DFT results

compound; symmetry; system; functional; result
Cd4ZnSeTe4; I-4m2, #119; -0.75% equibiaxial strain in (001); vdW-DF3-opt1; computed smallest direct gap 0.438 eV
ZnCd3As4O14; C2, #5; -; r2SCAN; "mean distance from Zn to its 5 nearest neighbours 2.109 Å; mean distance from Cd to its 5 nearest neighbours 2.283 Å"